[r2SCAN] Rh2SnSb [Pmc21]: Rh 4d PDOS per atom integrated over occupied states = 8.5, band center ε_4d − EF of occupied Rh states = -2.62 eV, Sn 5s PDOS per atom integrated over occupied states = 1.4, band center ε_5s − EF of occupied Sn states = -7.74 eV, Sn 5p PDOS per atom integrated over occupied states = 2.5, band center ε_5p − EF of occupied Sn states = -3.48 eV
[r2SCAN] tetragonal ordered HfPdAgIn0.5Al0.5 [P-4m2, no. 115]: distance between the nearest hafnium and palladium atoms = 2.77 Å, distance between the nearest palladium and aluminum atoms = 2.77 Å, distance between the nearest hafnium and silver atoms = 2.79 Å, distance between the nearest silver and indium atoms = 2.88 Å
[HSE06] Ba2Sr2BiSbO [I4mm]: calculated direct gap Eg^dir = 1.02 eV, calculated SOC-corrected band gap = 0.55 eV, calculated spin-orbit-corrected direct band-gap energy = 0.55 eV
[HSE06] monoclinic BaBePuN3 [P21/m, no. 11]: calculated direct gap Eg^dir = 1.37 eV